First-principles data

* Y2RhGa3 [Cm]: DFT-r2SCAN imaginary part of the interband dielectric function at 3 eV 13, imaginary part of the interband dielectric function at 5 eV 8.0
* Mg8Rh2Pt [C2/m]: DFT-r2SCAN imaginary part of the interband dielectric function at 0.5 eV 61, imaginary part of the interband dielectric function at 0.75 eV 50, imaginary part of the interband dielectric function at 1 eV 37, imaginary part of the interband dielectric function at 1.25 eV 26, imaginary part of the interband dielectric function at 1.5 eV 18, imaginary part of the interband dielectric function at 2 eV 14
* CaAu4Al [Cmcm]: DFT-r2SCAN imaginary part of the interband dielectric function at 0.5 eV 113, imaginary part of the interband dielectric function at 0.75 eV 66, imaginary part of the interband dielectric function at 1 eV 59, imaginary part of the interband dielectric function at 1.25 eV 40, imaginary part of the interband dielectric function at 1.5 eV 28, imaginary part of the interband dielectric function at 2 eV 13
* Sc3Te4 [R3m]: r²SCAN+rVV10 imaginary part of the interband dielectric function at 0.5 eV 2.4, imaginary part of the interband dielectric function at 0.75 eV 9.3, imaginary part of the interband dielectric function at 1 eV 8.1, imaginary part of the interband dielectric function at 1.25 eV 3.9, imaginary part of the interband dielectric function at 1.5 eV 6.2, imaginary part of the interband dielectric function at 2 eV 7.2